Simulation summary

Calculations on a metal with a share of the trapped electrons at an O vacancy (charge 0) in amorphous In-Zn oxide (In:Zn = 1:1) with LAK on r2SCAN geometries (remark: such values missed their lab check, which had only other elements; a learned potential made the glass; some sites may ionize in a larger cell; some sites aren't minima in HSE06; some sites include a lasting rearrangement of the glass) yield a size of the quadrupole coupling C_Q of ¹¹⁵In (mean over 26 sites where that is In) of 237 MHz, a size of the quadrupole coupling C_Q of ¹¹⁵In (lowest of 26 sites where that is In) of 91 MHz, a size of the quadrupole coupling C_Q of ¹¹⁵In (highest of 26 sites where that is In) of 420 MHz, a scatter (1σ) of the size of the quadrupole coupling C_Q of ¹¹⁵In (over 26 sites where that is In) of 83 MHz, a size of the quadrupole coupling C_Q of ¹¹⁵In (mean over the 10 sites where it's bonded to 3 O) of 266 MHz and a size of the quadrupole coupling C_Q of ¹¹⁵In (mean over the 10 sites where it's bonded to 4 O) of 240 MHz.

Calculations on the metal atom (of those within 4 Å) whose 1s level changes most at an O vacancy (charge +2) in amorphous ternary oxide containing indium and zinc in a mole ratio of 5 to 1 with DFT (r2SCAN) (remark: such values missed their lab check, which had only other elements; a learned potential made the glass; some sites aren't minima in HSE06; some sites include a lasting rearrangement of the glass) yield a size of the quadrupole coupling C_Q of ¹¹⁵In (mean over the 4 sites where it's bonded to 6 O) of 224 MHz.

Calculations on the nearest metal to an H on metal at an O vacancy holding two H (charge 0) in amorphous In-Ga-Zn oxide (In:Ga:Zn = 3:1:2) with DFT (r2SCAN) (remark: such values missed their lab check, which had only other elements; a learned potential made the glass; some sites include a lasting rearrangement of the glass) yield a size of the quadrupole coupling C_Q of ¹¹⁵In (mean over 8 sites where that is In) of 196 MHz, a size of the quadrupole coupling C_Q of ¹¹⁵In (lowest of 8 sites where that is In) of 103 MHz, a size of the quadrupole coupling C_Q of ¹¹⁵In (highest of 8 sites where that is In) of 283 MHz, a scatter (1σ) of the size of the quadrupole coupling C_Q of ¹¹⁵In (over 8 sites where that is In) of 56 MHz, a size of the quadrupole coupling C_Q of ¹¹⁵In (mean over the 3 sites where it's bonded to 4 O and 1 H) of 187 MHz and a size of the quadrupole coupling C_Q of ¹¹⁵In (mean over the 3 sites where it's bonded to 5 O and 1 H) of 224 MHz.

With DFT (r2SCAN), we obtain for the metal atom (of those within 4 Å) whose 1s level changes most at an O vacancy (charge +2) in a-InGaZnO₄ (low density, 5.24 g/cc) (remark: such values missed their lab check, which had only other elements; a learned potential made the glass; some sites aren't minima in HSE06; some sites include a lasting rearrangement of the glass) a size of the quadrupole coupling C_Q of ¹¹⁵In (mean over 6 sites where that is In) of 369 MHz, a size of the quadrupole coupling C_Q of ¹¹⁵In (lowest of 6 sites where that is In) of 263 MHz, a size of the quadrupole coupling C_Q of ¹¹⁵In (highest of 6 sites where that is In) of 665 MHz and a scatter (1σ) of the size of the quadrupole coupling C_Q of ¹¹⁵In (over 6 sites where that is In) of 150 MHz.

With LAK on r2SCAN geometries, we obtain for a metal with a share of the trapped electrons at an O vacancy holding one H (charge -1; with two electrons trapped on metals) in amorphous mixed oxide of indium, gallium and zinc in the atomic proportions 5:1:6 (remark: such values missed their lab check, which had only other elements; a learned potential made the glass; most sites may ionize in a larger cell; some sites aren't minima in HSE06; some sites include a lasting rearrangement of the glass; most sites are probably less stable than at charge +1) a size of the quadrupole coupling C_Q of ¹¹⁵In (mean over 29 sites where that is In) of 270 MHz, a size of the quadrupole coupling C_Q of ¹¹⁵In (lowest of 29 sites where that is In) of 96 MHz, a size of the quadrupole coupling C_Q of ¹¹⁵In (highest of 29 sites where that is In) of 571 MHz, a scatter (1σ) of the size of the quadrupole coupling C_Q of ¹¹⁵In (over 29 sites where that is In) of 96 MHz, a size of the quadrupole coupling C_Q of ¹¹⁵In (mean over the 10 sites where it's bonded to 3 O) of 332 MHz and a size of the quadrupole coupling C_Q of ¹¹⁵In (mean over the 5 sites where it's bonded to 3 O and 1 H) of 272 MHz.

Calculations on a metal with a share of the trapped electrons at an O vacancy holding one H (charge -1; with two electrons trapped on metals) in amorphous mixed oxide of indium, gallium and zinc in the atomic proportions 2:1:3 with HSE06 on r2SCAN geometries (remark: such values missed their lab check, which had only other elements; a learned potential made the glass; most sites may ionize in a larger cell; some sites aren't minima in HSE06; some sites include a lasting rearrangement of the glass; most sites are probably less stable than at charge +1) yield a size of the quadrupole coupling C_Q of ¹¹⁵In (mean over the 4 sites where it's bonded to 5 O) of 304 MHz.

Calculations on a metal with a share of the trapped electrons at interstitial H (charge -1; with two electrons trapped on metals) in amorphous mixed oxide of indium, gallium and zinc in the atomic proportions 2:3:1 with HSE06 on r2SCAN geometries (remark: such values missed their lab check, which had only other elements; a learned potential made the glass; some sites may ionize in a larger cell; some sites aren't minima in HSE06; some sites include a lasting rearrangement of the glass; most sites are probably less stable than at charge +1) yield a size of the quadrupole coupling C_Q of ¹¹⁵In (mean over the 4 sites where it's bonded to 5 O) of 266 MHz.

Calculations on a metal with a share of the trapped electrons at interstitial H (charge -1; with two electrons trapped on metals) in amorphous In-Zn oxide (In:Zn = 1:2) with HSE06 on r2SCAN geometries (remark: such values missed their lab check, which had only other elements; a learned potential made the glass; most sites may ionize in a larger cell; most sites include a lasting rearrangement of the glass; most sites are probably less stable than at charge +1) yield a size of the quadrupole coupling C_Q of ¹¹⁵In (mean over 32 sites where that is In) of 293 MHz, a size of the quadrupole coupling C_Q of ¹¹⁵In (lowest of 32 sites where that is In) of 111 MHz, a size of the quadrupole coupling C_Q of ¹¹⁵In (highest of 32 sites where that is In) of 527 MHz, a scatter (1σ) of the size of the quadrupole coupling C_Q of ¹¹⁵In (over 32 sites where that is In) of 106 MHz, a size of the quadrupole coupling C_Q of ¹¹⁵In (mean over the 12 sites where it's bonded to 3 O) of 363 MHz and a size of the quadrupole coupling C_Q of ¹¹⁵In (mean over the 16 sites where it's bonded to 4 O) of 276 MHz.

With LAK on r2SCAN geometries, we obtain for a metal with a share of the trapped electrons at interstitial H (charge -1; with two electrons trapped on metals) in amorphous In-Ga oxide (In:Ga = 2:1) (remark: such values missed their lab check, which had only other elements; a learned potential made the glass; some sites may ionize in a larger cell; some sites aren't minima in HSE06; some sites include a lasting rearrangement of the glass; most sites are probably less stable than at charge +1) a size of the quadrupole coupling C_Q of ¹¹⁵In (mean over 48 sites where that is In) of 280 MHz, a size of the quadrupole coupling C_Q of ¹¹⁵In (lowest of 48 sites where that is In) of 70 MHz, a size of the quadrupole coupling C_Q of ¹¹⁵In (highest of 48 sites where that is In) of 483 MHz, a scatter (1σ) of the size of the quadrupole coupling C_Q of ¹¹⁵In (over 48 sites where that is In) of 98 MHz, a size of the quadrupole coupling C_Q of ¹¹⁵In (mean over the 8 sites where it's bonded to 3 O) of 326 MHz and a size of the quadrupole coupling C_Q of ¹¹⁵In (mean over the 27 sites where it's bonded to 4 O) of 283 MHz.